* wurtzite aluminum nitride (P63mc), pair made of Y replacing Al and Mg replacing Al, charge 0, spin 1/2, about Cs symmetry, nucleus: N with 2 Al at 1.87 to 1.88 Å, 1 Mg at 2.12 Å and 1 Y at 2.17 Å, with the most spin: r2SCAN on HSE06 geometries quadrupolar coupling constant C_Q for nitrogen-14 4.57 MHz, Voronoi spin population of the atom 0.629 electrons